We ran r²SCAN on Y$_2$Nb$_3$Si$_4$ in P4$_1$2$_1$2, No. 92 and found that its second-order elastic constant C$_{11}$ is 271 GPa, its second-order elastic constant C$_{12}$ is 93.3 GPa, its second-order elastic constant C$_{13}$ is 74.3 GPa, its second-order elastic constant C$_{33}$ is 292 GPa, its second-order elastic constant C$_{44}$ is 99.4 GPa and its second-order elastic constant C$_{66}$ is 120 GPa.
When YNi$_2$AsN in Cmcm, No. 63 is calculated with r²SCAN, the imaginary part of the interband dielectric function at 3 eV is 10 and the imaginary part of the interband dielectric function at 5 eV is 6.6.
We ran r2SCAN+rVV10 on Fr$_2$KInBr$_6$ in Fm-3m, No. 225 and found that its conduction-band density-of-states effective mass is 0.43 mₑ, its effective density of states in the conduction band at 300 K is 7.1e+18 cm^-3, its spacing of the two lowest CBs is 2.06 eV, its hole mass is 2.3 mₑ, its DOS effective mass m*$_{DOS}$ (holes) is 8.4 mₑ and its effective density of states at the valence band edge at 300 K is 6.1e+20 cm^-3.
We ran r2SCAN+rVV10 on La$_5$Al$_2$Te$_2$ in Cmce, No. 64 and found that its bulk modulus B$_0$ is 50 GPa.
We ran r²SCAN on Cu$_5$Zn$_2$Ge in I4/mmm, No. 139 (remark: metallic, and in good metals electrons carry most of the heat) and found that its B/G ratio is 3.68, its longitudinal wave velocity is 4.65 km/s, its speed of sound (transverse waves) is 2.08 km/s, its average acoustic velocity is 2.34 km/s, its θ$_{Debye}$ is 301 K and its minimum lattice thermal conductivity is 0.91 W/(m K).
We ran r²SCAN on WNi$_2$Cu in P4/mmm, No. 123 and found that its volume-specific absorption cross-section σ$_{abs}$/V of a small sphere in H₂O (400–700 nm) is 12 μm²/μm³ and its volume-specific absorption cross-section σ$_{abs}$/V of a small sphere in H₂O (700–1350 nm) is 3.6 μm²/μm³.
We ran r²SCAN on GdPt$_2$AlSi in P4/nmm, No. 129 and found that its Gd-projected spin moment magnitude from a calculation with spin-orbit coupling is 7.10 Bohr magnetons.
We ran r²SCAN on Ca4Ag3F12 in Im-3 and found that its Ag 4d partial density of states at the Fermi level per eV per Ag atom is 3.42, its Ca 3d partial density of states at the Fermi level per eV per Ca atom is 0.036 and its F 2p partial density of states at the Fermi level per eV per F atom is 0.37.